DFT results

BaAs2P in C2/m, #12 | DFT-r2SCAN | E_f -0.8 eV/atom
spinel sodium molybdate | G₀W₀@r2SCAN (with r2SCAN's spin-orbit coupling added) | theoretical G₀W₀+SOC gap difference Eg(direct) − Eg(fundamental) 0.02 eV
ErNi2Al3 in P6/mmm, #191 | BEEF-vdW (remark: 4f moments left out) | magnetic moment per atom 0.0 μ_B/atom
LiMgCuAl in F-43m, #216 | DFT-r2SCAN | magnetic moment per atom 0.0 μ_B/atom
RuRh in P-3m1 | DFT-r2SCAN | shear elastic modulus 144 GPa | Young's modulus E 372 GPa
Ca3CrN4 in Pmn21, #31 | DFT-HSE06 | theoretical energy band gap 2.9 eV
Ti2NbTl in Cmcm, #63 | DFT-r2SCAN | B0 125 GPa
FeSi2 (iron disilicide) in P4/mmm, #123, (101) slab | DFT-r2SCAN | surface energy γ 1.7 J/m^2